r2SCAN run on AlNiY3S7 in P6_3, hexagonal finished: formation energy = -1.87 eV/atom
MS-B86bl run on Ta2MoW2CrN6 in C2/m (remark: doubtful: it includes the strain energy of another functional's geometry) finished: formation energy = -0.35 eV/atom
r2SCAN run on ordered In0.25Ga0.75P in Pm-3m, cubic finished: formation energy = -0.01 eV/atom
PET-OMAD-S (machine-learned potential) run on Zn3Hf2 in Cmcm, orthorhombic finished: formation energy = -0.23 eV/atom
r2SCAN+SOC run on Bi2HgSn2 in P4/mbm, tetragonal finished: formation energy = 0.17 eV/atom
PBEsol run on InPdPtLa in R3m, rhombohedral finished: formation energy = -0.82 eV/atom
optPBE-vdW run on Ni3PdTi2ZrP4 in Pm, monoclinic (remark: doubtful: it includes the strain energy of another functional's geometry) finished: formation energy = -0.89 eV/atom
PBEsol run on GdY2Zn6Al6 in Fmmm finished: formation energy = -0.43 eV/atom
WC run on Zn2Au3Ti in P4/mmm, tetragonal (remark: doubtful: it includes the strain energy of another functional's geometry) finished: formation energy = -0.34 eV/atom
r2SCAN+D3(BJ) run on BiTe2Br4 in P-1, triclinic, two-dimensional (2D) nanosheet, 1 ML finished: formation energy = -0.59 eV/atom
PBEsol run on Zn5Hg2Te7 in Cm, monoclinic finished: formation energy = -0.32 eV/atom
optB88-vdW run on PbSnNb in Cc, monoclinic (remark: doubtful: it includes the strain energy of another functional's geometry) finished: formation energy = 0.02 eV/atom
HSE06 run on Nb2Ni2GeSi in Pmc21 (remark: doubtful: it includes the strain energy of another functional's geometry) finished: formation energy = -0.69 eV/atom
r2SCAN run on InAl4AgSe8 in P-42m, tetragonal finished: formation energy = -0.86 eV/atom
r2SCAN+D4 run on aluminum thiophosphate in C2/m, monoclinic, two-dimensional (2D) nanosheet, 1 ML (remark: doubtful: it includes the strain energy of another functional's geometry) finished: formation energy = -0.70 eV/atom
PBEsol run on SnIn2ZnSr in I4mm, tetragonal finished: formation energy = -0.34 eV/atom
HSE06 run on Cs4HBr3 in Cmmm, orthorhombic finished: formation energy = -1.50 eV/atom
r2SCAN run on Pt2YGe2 in P4/nmm, tetragonal finished: formation energy = -0.94 eV/atom
SCAN+rVV10 run on CdCa2AsSb in Cmc2_1, orthorhombic finished: formation energy = -0.97 eV/atom
PBEsol run on Pb5STe4 in R-3m finished: formation energy = -0.40 eV/atom
PBEsol run on Si3CN4 in Pm finished: formation energy = -0.50 eV/atom
PET-OMAD-S (machine-learned potential) run on PdCuAu3 in Cm finished: formation energy = -0.07 eV/atom
WC run on NbTiC in R3m, rhombohedral (remark: doubtful: it includes the strain energy of another functional's geometry) finished: formation energy = -0.60 eV/atom
PBEsol run on Pt5Cr3 in Cmmm, orthorhombic (remark: doubtful) finished: formation energy = -0.25 eV/atom
r2SCAN+SOC run on InRuLa in P-62m, hexagonal (remark: doubtful: it includes the strain energy of another functional's geometry) finished: formation energy = -0.39 eV/atom
PET-OMat-S (machine-learned potential) run on SnGaCo in Ima2, orthorhombic finished: formation energy = -0.11 eV/atom
PET-OMat-S (machine-learned potential) run on Mg4Zr5 in I4/mmm finished: formation energy = 0.05 eV/atom
PET-OMAD-S (machine-learned potential) run on Al3Ag in Pmmn, orthorhombic finished: formation energy = -0.04 eV/atom
PBEsol run on La6AlTe2 in P-62m finished: formation energy = -0.77 eV/atom
PBEsol run on NiRhSrSb2 in P4/nmm, tetragonal finished: formation energy = -0.64 eV/atom
HSE06 run on SrGeSe3 in C2/m, monoclinic (remark: doubtful: it includes the strain energy of another functional's geometry) finished: formation energy = -1.04 eV/atom
TPSS run on Sn2Cs2O3 in R-3m, rhombohedral finished: formation energy = -1.48 eV/atom